First-principles data

We ran r²SCAN on Hf4NiPd (space group P4/mcc) and found that its reflectance at a wavelength of 450 nm is 48 %, its reflectance at a wavelength of 550 nm is 58 %, its reflectance at a wavelength of 633 nm is 61 % and its reflectance at a wavelength of 650 nm is 62 %. We ran r²SCAN on RhPdCu6 (space group P4/mmm) and found that its reflectance at a wavelength of 450 nm is 56 %, its reflectance at a wavelength of 550 nm is 60 %, its reflectance at a wavelength of 633 nm is 63 % and its reflectance at a wavelength of 650 nm is 64 %. We ran r²SCAN on BaMgAl (space group I4/mmm) and found that its reflectance at a wavelength of 450 nm is 56 %, its reflectance at a wavelength of 550 nm is 56 %, its reflectance at a wavelength of 633 nm is 59 % and its reflectance at a wavelength of 650 nm is 57 %. We ran r²SCAN on Pd5ZnP (space group P4/mmm) and found that its reflectance at a wavelength of 450 nm is 59 %, its reflectance at a wavelength of 550 nm is 59 %, its reflectance at a wavelength of 633 nm is 61 % and its reflectance at a wavelength of 650 nm is 61 %.